{"formula": "cubic LiBC₄N₄", "sg": "P4̄3m", "case": "B-site Al (AlB), 1 of 4 replaced", "xc": "r2SCAN", "a-axis length [Å]": 5.596, "mean distance between the dopant and its 4 nearest neighbours [Å]": 1.956, "per-atom volume change ΔV/V0 [%]": 5.945}
{"formula": "ZnGeO₃ ilmenite", "case": "Ge-site As (AsGe), 1 of 8 replaced", "xc": "r2SCAN", "a-axis length [Å]": 4.992, "unit cell dimension c [Å]": 13.88, "mean distance between the dopant and its 6 nearest neighbours [Å]": 1.968, "per-atom volume change ΔV/V0 [%]": 1.283}
{"formula": "tetragonal LaCu₃Ga₄", "sg": "P4/mmm", "xc": "r2SCAN", "a-axis length [Å]": 4.149, "unit cell dimension c [Å]": 8.026}
{"formula": "Cu4ZnAl3", "sg": "Pmma", "case": "Sn substituting for Al (site 1 of 3), 1 in 12", "xc": "r2SCAN", "a-axis length [Å]": 8.504, "unit-cell edge length b [Å]": 5.506, "unit cell dimension c [Å]": 4.484, "mean distance between the dopant and its 12 nearest neighbours [Å]": 2.732, "per-atom volume change ΔV/V0 [%]": 2.480}
{"formula": "monoclinic Li₂BaSrBi₂", "sg": "C2/m", "xc": "HSE06", "a-axis length [Å]": 8.569, "unit-cell edge length b [Å]": 4.950, "unit cell dimension c [Å]": 8.843, "density ρ [g/cc]": 5.816, "nearest-neighbor distance averaged over all atoms [Å]": 3.097, "average distance between Sr and its 12 nearest neighbours [Å]": 3.495}
{"formula": "Co2PdNi2", "sg": "R3m", "case": "Li substituting for Pd, 25% Li", "xc": "PBEsol", "a-axis length [Å]": 2.501, "unit cell dimension c [Å]": 30.84, "mean distance between the dopant and its 12 nearest neighbours [Å]": 2.563, "per-atom volume change ΔV/V0 [%]": -2.352}
{"formula": "hexagonal In₃AlO₆", "sg": "P6̄m2", "case": "O-site P (PO) (next to 4 In), 1 of 18 replaced", "xc": "r2SCAN", "a-axis length [Å]": 3.335, "unit cell dimension c [Å]": 13.43, "mean distance between the dopant and its 4 nearest neighbours [Å]": 2.673, "per-atom volume change ΔV/V0 [%]": 6.009}
{"formula": "BaPdAsO5", "sg": "C2/c", "case": "C substituting for As, 1 in 4", "xc": "r2SCAN", "a-axis length [Å]": 7.472, "unit-cell edge length b [Å]": 9.611, "unit cell dimension c [Å]": 6.896, "mean distance between the dopant and its 4 nearest neighbours [Å]": 1.386, "per-atom volume change ΔV/V0 [%]": -1.959}
{"formula": "rhombohedral CsClF₆", "sg": "R3̄m", "case": "Cl-site Se (SeCl), 1 of 4 replaced", "xc": "r2SCAN", "a-axis length [Å]": 5.685, "unit cell dimension c [Å]": 15.15, "mean distance between the dopant and its 6 nearest neighbours [Å]": 1.832, "per-atom volume change ΔV/V0 [%]": 0.684}
{"formula": "hexagonal Y₃PdAl₅", "sg": "P6̄2m", "xc": "r2SCAN", "a-axis length [Å]": 6.992, "unit cell dimension c [Å]": 4.382, "density ρ [g/cc]": 4.547, "nearest-neighbor distance averaged over all atoms [Å]": 2.792, "separation of the closest pair of atoms [Å]": 2.731}
{"formula": "NbRu3Ge2", "sg": "P4/mmm", "xc": "r2SCAN", "a-axis length [Å]": 3.005, "unit cell dimension c [Å]": 9.492, "density ρ [g/cc]": 10.49, "nearest-neighbor distance averaged over all atoms [Å]": 2.608, "separation of the closest pair of atoms [Å]": 2.563}
{"formula": "monoclinic HfTi₂N₃", "sg": "C2/m", "xc": "r2SCAN", "a-axis length [Å]": 9.715, "unit-cell edge length b [Å]": 4.348, "unit cell dimension c [Å]": 6.160, "density ρ [g/cc]": 8.496, "nearest-neighbor distance averaged over all atoms [Å]": 2.119, "lattice angle β of the conventional cell [°]": 108.2}
{"formula": "trigonal TiSnSe₄", "sg": "P3̄m1", "xc": "r2SCAN+D3(BJ)", "a-axis length [Å]": 3.697, "unit cell dimension c [Å]": 24.53}
{"formula": "tetragonal Ta₈Mo", "sg": "I4/mmm", "xc": "r2SCAN", "a-axis length [Å]": 9.871, "unit cell dimension c [Å]": 3.277, "density ρ [g/cc]": 16.05, "nearest-neighbor distance averaged over all atoms [Å]": 2.812, "separation of the closest pair of atoms [Å]": 2.799}
{"formula": "tetragonal NpAsTe", "sg": "P4/nmm", "xc": "PBEsol", "a-axis length [Å]": 4.055, "unit cell dimension c [Å]": 8.694, "observed": "a = 4.23, c = 8.982 Å (ZrSiS type)"}
{"formula": "trigonal RaGaAs", "sg": "P3m1", "xc": "r2SCAN", "a-axis length [Å]": 4.403, "unit cell dimension c [Å]": 5.462}